Q: What does PBEsol give for Au5CuSn6 (space group R-3, no. 148)?
A: The bulk elastic modulus is 91 GPa.

Task: estimate the LDA result for a neutral aluminum self-interstitial (Al(i)) in Ga2AlP3 (space group P3m1, no. 156) (24-atom cell).
Answer: greatest distance moved by any host atom 2.139 Å

Q: What does rev-vdW-DF2 give for ordered W0.5Mo0.5Te2 (space group Pmma, no. 51)?
A: The cell parameter a is 14.08 Å, the cell length b is 3.536 Å, the c lattice constant is 6.125 Å, the D_calc is 8.603 g/cm^3, the mean nearest-neighbour (NN) spacing is 2.733 Å and the average spacing between neighboring layers is 7.042 Å.

Q: What does PBE give for Fe substituting for Ni (next to 1 Ge, 6 Ni and 6 Si) in Ni4GeSi3 (space group R3) (1 in 16)?
A: The cell parameter a is 6.423 Å, the c lattice constant is 7.982 Å, the mean distance between the dopant and its 13 nearest neighbours is 2.605 Å and the change in average atomic volume is -0.760 %.

Task: estimate the r2SCAN result for Hf2MnAs2 (space group Cm, no. 8).
Answer: average DOS within approximately ±0.4 eV of the Fermi level 0.513 states/eV per atom, spin polarisation near the Fermi level -25.85 % and maximum spin magnetic moment on a single atom 3.780 μB

Q: What does PET-OMat-S (machine-learned potential) give for β-NaFeO2-type magnesium silicon nitride(100) (13.2 Å film)?
A: The surface formation energy is 1.9 J m⁻².

Task: estimate the r2SCAN+D4 result for BaMg2N2(110) (space group P2/m, no. 10) (5.4 Å film).
Answer: ionization potential (IP) 2.3 eV

Task: estimate the RPBE result for Ti2NbN3(010) (space group Immm, no. 71) (4.3 Å film).
Answer: average DOS within approximately ±0.2 eV of the Fermi level 0.589 states/eV per atom

Q: What does LDA give for a (001) thin film of Ag (silver) (about 8 Å thick, with Co for the outermost Ag)?
A: The calculated electronic band gap is 0.0 eV.

Task: estimate the PBEsol result for Mg2OsH6(111) (space group Fm-3m, no. 225) (3.8 Å film).
Answer: separation of the film's two opposite outermost atomic planes 2.239 Å and min. internuclear distance 1.705 Å

Task: estimate the rev-vdW-DF2 result for a neutral molybdenum-on-selenium antisite (Mo(Se)) (site 1 of 3) in TaMoSe3Te (space group P3m1, no. 156) (24-atom cell).
Answer: average DOS within approximately ±0.4 eV of the Fermi level 0.304 states/eV per atom

Q: What does PBE+D3(BJ) give for ordered In0.8Al0.2P(100) (space group I-4, no. 82) (13.9 Å film)?
A: The electron affinity (EA) is 3.4 eV.

Task: estimate the PBEsol result for the (110) surface of SrAg2 (space group Imma) (4.0 Å film).
Answer: mean nearest-neighbour (NN) spacing 2.840 Å, separation of the film's two opposite outermost atomic planes 2.719 Å and min. internuclear distance 2.716 Å

Q: What does HSE06@PBE give for hexagonal cadmium sulfide?
A: The calculated electronic band gap is 2.1 eV.
In the lab, it shows a band gap of 2.42 eV (wurtzite, at Γ).

Q: What does LDA give for zinc-blende aluminum phosphide(110) (space group F-43m, no. 216) (3.9 Å film) (remark: doubtful: it includes the strain energy of another functional's geometry)?
A: The surface formation energy is 0.9 J m⁻².

Q: What does HSE06 give for a sheet of BN (space group P-6m2) (2 layers) (remark: doubtful)?
A: The ionization potential (IP) is 6.7 eV.

Task: estimate the PET-OMat-S (machine-learned potential) result for ZrMoTe8 (space group P422, no. 89).
Answer: elastic constant C44 11.80 GPa, Poisson's ratio νH in the Hill approximation 0.209, aggregate compressional wave velocity VP 2.806 km/s, speed of sound (shear waves, polycrystal) 1.702 km/s and ΘD (elastic) 179.2 K

Task: estimate the SevenNet-0 (machine-learned potential) result for a scandium-for-aluminum substitution (Sc(Al)) in AgAlS2 (silver aluminum sulfide) (space group P3m1, no. 156) (1 in 9).
Answer: substitution energy -2.1 eV

Q: What does AM05 give for CdZnNbVO7 (space group P1, no. 1)?
A: The ΔHf is -2.1 eV atom⁻¹.

Q: What does PBEsol give for ordered Ta0.6Nb0.4(001) (space group C2/m, no. 12) (15.4 Å film)?
A: The average DOS within approximately ±0.2 eV of the Fermi level is 1.125 states/eV per atom.

Q: What does PBEsol give for a neutral molybdenum monovacancy (V(Mo)) (site 1 of 2) in Ta2Mo2CN3 (space group P3m1, no. 156) (32-atom cell)?
A: The average outward breathing displacement of the defect's nearest neighbours is 0.083 Å and the greatest distance moved by any host atom is 0.177 Å.

Q: What does HSEsol give for Cl substituting for Te in a sheet of Sb2Se2Te (under +1.5% of biaxial strain in its plane, 1 in 7)?
A: The calculated largest energy gap near the Fermi level is 0.707 eV, the calculated energy gap between occupied and unoccupied states is 0.000 eV, the net spin magnetization integrated over the cell is 1 μB and the maximum spin magnetic moment on a single atom is 0.030 μB.

Task: estimate the PBE result for AgTe2Se (space group I4/mmm, no. 139).
Answer: D_calc 6.953 g/cm^3, mean nearest-neighbour (NN) spacing 2.918 Å, cell parameter a 5.837 Å, c lattice constant 6.197 Å, average distance from Te to its 6 nearest neighbors 2.978 Å and average distance from Se to its 6 nearest neighbors 2.978 Å

Task: estimate the PBEsol result for a gallium-for-tin substitution (Ga(Sn)) in SnSi2O6 (space group C2, no. 5) (1 in 4).
Answer: substitution energy 1.2 eV